First-principles data

Formula  Case  Theory  Result
first intermediate in the aqueous cleavage of the Ge-Si bond of Ge(OH)2-Si on an edge of a ten-atom cage cut from silicon and capped with H, as on a (100) face, with Si elsewhere (a cluster model of SiGe) by HF  3 further explicit waters, etchant at 1 mol/L, associative path; at this point: adduct  B3LYP-D4/C-PCM  Ge-Si distance (bond to the leaving group) 2.407 Å; Ge-F distance (new bond) 2.121 Å; angle between the new bond and the bond to the leaving group 85 degrees
transition state in the aqueous oxidation of the Ge-Si bond of Ge(SiH3)2(OH)-SiH3 (a cluster model of SiGe) by peracetic acid with HF  3 further explicit waters, etchant at 1 mol/L, its parts already together, one-step oxidation; at this point: Ge-O forms, Si-O forms, Ge-Si breaks, O-O breaks and H transfer  B3LYP-D4/C-PCM  Ge-Si distance (bond to the leaving group) 2.504 Å; magnitude of the imaginary frequency 287 cm-1; Ge-O distance (forming bond) 2.552 Å; angle between the forming bond and the bond to the leaving group 43 degrees